Calculated properties

orthorhombic calcium stannate, V_Sn, under the most favorable growth conditions for the defect | r2SCAN with HSE06 band edges | E_f(q = +4, EF = E_VBM) 1.33 eV | E_f(q = +3, EF = E_VBM) 2.65 eV | E_f(q = 0, EF = E_VBM) 7.09 eV | E_f(q = -3, EF = E_VBM) 13.30 eV | E_f(q = -4, EF = E_VBM) 15.81 eV
Lu₂Ti₀.₂Sn₁.₈O₇ (#227), chemically disordered alloy | hybrid DFT (HSE06) | calculated bandgap 4.63 eV